Computed values

formula & system & theory & remark & result \\
\hline
amorphous Si3N4 with 4.3 NH2 and 4.3 NH per nm² & reaction [C5H7O2]* + RuCp2 → C5H5* + [C5H7O2]Ru(C5H5) (RuCp2 = bis(cyclopentadienyl)ruthenium) at a full inhibitor layer of acetylacetone (enol) (bound by Hacac + NH2* → C5H7O2* + NH3; 3.4 per nm²), less one molecule per cell,, 1.16 nm² cell, gas at 10 Pa & transition-state theory on ωB97M-V//r2SCAN+rVV10 & not checked against measurements; from a constrained structure, not a true saddle; its edge-sharing tetrahedra may be unusually reactive; one patch of a glass that a learned potential made; the slab has a lower form; with estimated vibrations & log10(k/s⁻¹) from the adsorbed state at 250 °C -44.3 \\
OH-terminated amorphous SiO$_2$ (4.1 OH nm⁻²) & reaction [C2H3O2]* + MoCl5 → Cl* + [C2H3O2]MoCl4 at a full inhibitor layer of acetic acid (bound by AcOH + OH* → C2H3O2* + H2O; 3.4 per nm²), less one molecule per cell,, cell footprint 1.45 nm², gas pressure set to 10 Pa & transition-state theory on optB88-vdW//r2SCAN+rVV10 & not checked against measurements; an unconfirmed saddle; one patch of a glass that a learned potential made; the slab has a lower form; with estimated vibrations & log10(k/s⁻¹) from the adsorbed state at 400 °C 1.4 \\
clean W(110) & reaction [C2H5O]* + Ru(EtCp)2 → EtCp* + [C2H5O]Ru(EtCp) (Ru(EtCp)2 = bis(ethylcyclopentadienyl)ruthenium) at a full inhibitor layer of ethanol (bound by EtOH → C2H5O* + ½ H2; 6.7 per nm²), cell footprint 1.48 nm², gas pressure set to 10 Pa & transition-state theory on rev-vdW-DF2//r2SCAN+rVV10 & not checked against measurements; an inhibitor lifts off the surface, over an unknown barrier; from a constrained structure, not a true saddle; with estimated vibrations & log10(k/s⁻¹) from the adsorbed state at 250 °C -36.8 \\
clean Mo(110) & reaction [C2H3O]* + Hf(NMe2)4 → NMe2* + [C2H3O]Hf(NMe2)3* (Hf(NMe2)4 = tetrakis(dimethylamido)hafnium) at a full inhibitor layer of acetic acid (bound by AcOH → C2H3O* + O* + ½ H2; 3.9 per nm²), cell footprint 1.54 nm², gas pressure set to 10 Pa & transition-state theory on optB88-vdW//r2SCAN+rVV10 & not checked against measurements; with estimated vibrations & log10(k/s⁻¹) from the adsorbed state at 250 °C 0.9 \\
OH-terminated amorphous Al$_2$O$_3$ (7.2 OH nm⁻²) & reaction Zr(NMe2)4 → Zr(NMe2)3* + NMe2* (Zr(NMe2)4 = tetrakis(dimethylamido)zirconium), cell footprint 1.11 nm², gas pressure set to 10 Pa & transition-state theory on ωB97M-V//r2SCAN+rVV10 & r2SCAN+rVV10 missed its lab check on sticking probabilities; crowded by its periodic images; includes a surface proton's move; one patch of a glass that a learned potential made; other bonds change too; the saddle may be that of another motion; the slab has a lower form; with estimated vibrations & log10(k/s⁻¹) from the adsorbed state at 250 °C 0.7 \\
clean Ru(0001) & reaction [C4H9S]* + RuCp2 → C5H5* + [C4H9S]Ru(C5H5) (RuCp2 = bis(cyclopentadienyl)ruthenium) at a full inhibitor layer of butanethiol (bound by BuSH → C4H9S* + ½ H2; 5.7 per nm²), less one molecule per cell,, cell footprint 1.57 nm², gas pressure set to 10 Pa & transition-state theory on rev-vdW-DF2//r2SCAN+rVV10 & not checked against measurements; from a constrained structure, not a true saddle; includes a rearrangement of the surface; the top may be a constrained point on the way into the layer; with estimated vibrations & log10(k/s⁻¹) from the adsorbed state at 250 °C -13.3 \\
OH-terminated amorphous HfO$_2$ (6.7 OH nm⁻²) & reaction O-H* + HfCp2Cl2 → O-Hf(C5H5)Cl2* + CpH (HfCp2Cl2 = dichlorobis(cyclopentadienyl)hafnium) at a full inhibitor layer of acetylacetone (enol) (bound by Hacac + OH* → C5H7O2* + H2O; 3.3 per nm²), less one molecule per cell,, cell footprint 1.19 nm², gas pressure set to 10 Pa & transition-state theory on ωB97M-V//r2SCAN+rVV10 & not checked against measurements; from a constrained structure, not a true saddle; one patch of a glass that a learned potential made; with estimated vibrations & log10(k/s⁻¹) from the adsorbed state at 250 °C -14.9 \\
hydroxylated m-ZrO$_2$(-111), bridging OH coverage 4.5 nm⁻² & reaction O-[C6H11]* + Ru(EtCp)2 → O-Ru(EtCp)* + [C6H11]EtCp* (Ru(EtCp)2 = bis(ethylcyclopentadienyl)ruthenium) at a full inhibitor layer of 3-hexyne (bound by hexyne + H* → C6H11*; 3.0 per nm²), cell footprint 1.33 nm², gas pressure set to 10 Pa & transition-state theory on HSE06-D3(BJ)//r2SCAN+rVV10 & not checked against measurements; from a constrained structure, not a true saddle; with estimated vibrations & log10(k/s⁻¹) from the adsorbed state at 250 °C -69.2 \\
clean Cu(111) & reaction HfCp(NMe2)3 → Hf(C5H5)(NMe2)2* + NMe2* (HfCp(NMe2)3 = (cyclopentadienyl)tris(dimethylamido)hafnium) at a full inhibitor layer of 1,3-dimethylimidazol-2-ylidene (bound by IMe → C5H7N2* + ½ H2; 3.4 per nm²), less one molecule per cell,, cell footprint 1.48 nm², gas pressure set to 10 Pa & transition-state theory on rev-vdW-DF2//r2SCAN+rVV10 & not checked against measurements; the inhibitors move aside, over an unknown barrier; with estimated vibrations & log10(k/s⁻¹) from the adsorbed state at 250 °C -18.2 \\
clean Co(0001) & reaction Ru(tmm)(CO)3 → Ru(tmm)(CO)2* + CO* (Ru(tmm)(CO)3 = tricarbonyl(trimethylenemethane)ruthenium) at a full inhibitor layer of acetic acid (bound by AcOH → C2H3O2* + ½ H2; 6.8 per nm²), less one molecule per cell,, cell footprint 1.47 nm², gas pressure set to 10 Pa & transition-state theory on rev-vdW-DF2//r2SCAN+rVV10 & not checked against measurements; from a constrained structure, not a true saddle; the inhibitors move aside, over an unknown barrier; the top may be a constrained point on the way into the layer; with estimated vibrations & log10(k/s⁻¹) from the adsorbed state at 250 °C -9.5 \\
amorphous Ta2O5 with 4.7 OH per nm² & reaction O-H* + Ru(tmm)(CO)3 → O-Ru(CO)3(tmm·H)* (Ru(tmm)(CO)3 = tricarbonyl(trimethylenemethane)ruthenium) at a full inhibitor layer of (dimethylamino)trimethylsilane (bound by SiMe3(NMe2) + H* → SiC3H9* + C2H7N; 3.9 per nm²), 1.27 nm² cell, gas at 10 Pa & transition-state theory on rev-vdW-DF2//r2SCAN+rVV10 & not checked against measurements; a structure isn't fully relaxed; from a constrained structure, not a true saddle; one patch of a glass that a learned potential made; the slab has a lower form; with estimated vibrations & log10(k/s⁻¹) from the adsorbed state at 250 °C -46.8 \\
OH-terminated amorphous TiO$_2$ (4.1 OH nm⁻²) & reaction O-[C4H12NSi]* + MoO2Cl2 → O-MoOCl2(O[C4H12NSi])* at a full inhibitor layer of bis(dimethylamino)dimethylsilane (bound by SiMe2(NMe2)2 + H* → SiC4H12N* + C2H7N; 2.0 per nm²), less one molecule per cell,, cell footprint 1.46 nm², gas pressure set to 10 Pa & transition-state theory on HSE06-D3(BJ)//r2SCAN+rVV10 & not checked against measurements; one patch of a glass that a learned potential made; with estimated vibrations & log10(k/s⁻¹) from the adsorbed state at 400 °C 4.4 \\